Simulation summary

| crystal | case | functional | remark | result |
|---|---|---|---|---|
| monoclinic ZrO<sub>2</sub>(-111) hydroxylated to 4.5 bridged OH groups/nm² | Ti atom (bonded to 4 N, and to O of the surface) of intact adsorbed Ti(NMe2)4, coverage 0.75 × 10¹⁴ cm⁻² | r2SCAN ΔSCF on r2SCAN+rVV10 geometries | its lab check passed, but had no case like this; its calibration, in a metal, may not carry over; a bond of the surface opens; less sure for a transition metal in a compound | binding energy E<sub>b</sub> of the titanium 2p3/2 level with respect to the vacuum level of the surface without adsorbates (calibrated to one measured line) 460.90 eV |
| amorphous Al2O3 between TiN(001) electrodes with 5.2 more O per nm² | Ti atom (bonded to 6 N at 1.77 to 2.41 Å; bonded to the added N; in the electrode's outer plane) at N on O's site (1.9 Å into the amorphous Al2O3 from the electrode's outer plane) in a stack | r2SCAN ΔSCF | atoms' shifts narrowly missed their lab check; one small model of the interface; the stack has a lower, rebuilt form | Ti 2p3/2 core-electron binding energy (CEBE) from the Fermi level, with one-line calibration to experiment 455.38 eV; Ti 2p XPS chemical shift from the mean line of the electrode interior in the defect-free stack 0.34 eV |
| bare TiN(100) surface | surface Ti atom (bonded to 5 N, and to S of the adsorbate; level with the adsorbate-free surface's top heavy atom; one of 2 alike) beside reacted SF4 (split into FS (on Ti) and 3 × F (on Ti)), coverage 0.86 × 10¹⁴ cm⁻² | r2SCAN ΔSCF on r2SCAN+rVV10 geometries | its lab check passed, but had no case like this; its calibration, in a metal, may not carry over; other products may be lower | E<sub>B</sub>(Ti 2p3/2) (E<sub>F</sub> = 0, calibrated to one experimental line) 454.99 eV |
| pristine (110) facet of rutile-type TiO<sub>2</sub> | surface Ti atom (bonded to 5 O, and to O of the adsorbate; 1.0 Å below the adsorbate-free surface's top heavy atom) beside the adsorbed product of the step MeOH → OMe* + H* (MeOH dissociates at a bond to H), coverage 0.87 × 10¹⁴ cm⁻² | HSE06 ΔSCF on r2SCAN+rVV10 geometries | its calibration, in a metal, may not carry over; the product may have lower forms; less sure, as electrons probably drifted into a level that the hole pulls down; less sure for a transition metal in a compound | binding energy E<sub>b</sub> of the titanium 2p3/2 level with respect to the vacuum level of the surface without adsorbates (calibrated to one measured line) 464.10 eV |